Computed values

Within r2SCAN+rVV10, a surface Mo atom (bonded to H and 10 Mo, and to B of the adsorbate; 0.1 Å above the adsorbate-free surface's top heavy atom; one of 3 alike) beside the adsorbed product of the step BH3 → BH2* + H* on bare Mo(110) (coverage 0.89 per nm²) (remark: the product may have lower forms) is found to have a Mo-H bond distance of 2.09 Å, a smallest bonded Mo–Mo distance of 2.71 Å, a length of the longest molybdenum–molybdenum bond of 3.20 Å and an interatomic distance of the Mo-B bond (substrate to adsorbate) of 2.14 Å.